First-principles data

formula; space group; case; functional; remark; result
FeNi2(10-10) surface; P-62m, #189; t_film = 11.7 Å; HSE12; doubtful: the cells may be in different spin or electronic states, so their differences needn't come from the stated change; "DOS near EF (about ±0.2 eV) 0.244 states/eV per atom; spin polarization near EF -5.90 %; largest local magnetic moment (spin contribution) 3.403 μ_B"
monoclinic InVO4; C2/m, #12; -; DSH; -; "calculated maximum bandgap in the neighbourhood of the Fermi energy 6.166 eV; calculated energy gap between occupied and unoccupied states 6.166 eV"